Calculated properties

Compound, Case, Theory, Remark, Height of the valence-band maximum (VBM) above the Fermi energy [eV], E_C − E_F [eV]
Ge (Fd-3m) doped with 0.781 at.% substitutional Al (3.4×10²⁰ cm⁻³), "periodically repeated neutral dopants, lattice constants fixed at the undoped r2SCAN values, no SOC, L-point conduction band edge", TASK on r2SCAN geometries, not checked against measurements, 0.231, 1.002